{"compound": "surface-hydroxylated (-111)-oriented monoclinic HfO2 carrying 2.3 terminally bound and 2.3 bridged OH per nm²", "system": "reaction HfCp(NMe2)3 → Hf(C5H5)(NMe2)2* + NMe2* (HfCp(NMe2)3 = (cyclopentadienyl)tris(dimethylamido)hafnium), 1.31 nm² periodic slab model", "method": "r²SCAN+rVV10", "dTS(Hf–O) of the bond formed in the reaction [angstrom]": 2.22, "dTS(N–Hf) of the bond formed in the reaction [angstrom]": 2.22, "Hf–N separation at the saddle point for the bond that breaks [angstrom]": 3.20, "lower bound on the imaginary frequency along the reaction coordinate at the transition state [1/cm]": 41}